DFT results

r2SCAN meta-GGA predicts that BaSr2Ag9 [R-3m, #166] has a unscreened plasma energy of free electrons of 3.73 eV, a least unscreened plasma energy over polarisations of 3.42 eV, a lowest plasmon of 8.00 eV, a plasmonic quality −ε1/ε2 at 633 nm of 1.6, a sunlight absorbed by an opaque piece of 25 % and a daylight through a 10 nm film of 47 %. r2SCAN meta-GGA gives NbPd3Pt4 [I4/mmm, #139] a reflectance (450 nm) of 59 %, a reflectance (550 nm) of 66 %, a reflectance (633 nm) of 67 % and a reflectance (650 nm) of 67 %. r2SCAN meta-GGA gives Co21Ge2B6 [Fm-3m, #225] a plasma frequency of 2.36 eV, a rms Fermi velocity of 1.69 ×10⁵ m/s, a resistivity times mean free path of 18.2 ×10⁻¹⁶ Ω m² and a spin polarisation of current of 47 %. r²SCAN+U predicts that BaSrBiFeO6 [F-43m, #216] has a gap slope with pressure of 25.8 meV/GPa, a calculated gap slope with log volume of -3.74 eV, a calculated least direct gap slope with log volume of -3.74 eV, a log moment slope with log volume of 0.02 and a hydrostatic bulk modulus of 145 GPa. r²SCAN+U predicts that BaMoAsO6 [P312, #149] has a bulk modulus of 103 GPa. r²SCAN+rVV10 predicts that BiCrSe3 [P2_1/m, #11] has an elastic constant (C44) of 8.3 GPa, an elastic constant (C55) of 11.6 GPa, an elastic constant (C66) of 31.9 GPa, an elastic constant (C15) of -0.2 GPa, an elastic constant (C25) of -0.9 GPa and an elastic constant (C35) of -0.1 GPa. r2SCAN meta-GGA predicts that ZrNi [Pmma, #51] has a reflectance (450 nm) of 43 %, a reflectance (550 nm) of 50 %, a reflectance (633 nm) of 52 % and a reflectance (650 nm) of 53 %. HSE06 hybrid DFT predicts that protoamphibole Mg7Si8O22F2 has a calculated least direct gap of 6.91 eV and a calculated band gap with spin-orbit coupling of 6.91 eV.